DFT (LDA) predicts that Ta2Sn (space group P63/mmc) has an electronic DOS in a window of about ±0.2 eV centered on the Fermi energy of 0.823 states/eV per atom. DFT-r2SCAN gives HgHF (space group No. 129) an electronic DOS in a window of about ±0.2 eV centered on the Fermi energy of 0.161 states/eV per atom. DFT (LDA) gives TiMnFePt (space group Pmmm) (+2.4% uniaxial strain along [001]) an electronic DOS in a window of about ±0.2 eV centered on the Fermi energy of 0.858 states/eV per atom, an avg. Fermi velocity v_F of 2.656 10⁵ m/s, a spin polarization near E_F of -5.56 % and a largest local magnetic moment (spin contribution) of 2.808 Bohr magnetons. DFT-PBEsol gives RuNb3 (space group P21/m) (on the lattice of RuMo3) an electronic DOS in a window of about ±0.2 eV centered on the Fermi energy of 1.085 states/eV per atom. OFR2 predicts that Au4CuIn5 (space group No. 156) has an electronic DOS in a window of about ±0.2 eV centered on the Fermi energy of 0.328 states/eV per atom. DFT-PBEsol gives LuNbCo4 (space group No. 216) an electronic DOS in a window of about ±0.2 eV centered on the Fermi energy of 1.270 states/eV per atom. r²SCAN-L predicts that V2CuGe (space group Ama2) (remark: doubtful) has an electronic DOS in a window of about ±0.2 eV centered on the Fermi energy of 0.882 states/eV per atom. mBEEF gives NbTa (space group No. 65) an electronic DOS in a window of about ±0.2 eV centered on the Fermi energy of 1.385 states/eV per atom and an avg. Fermi velocity v_F of 5.518 10⁵ m/s.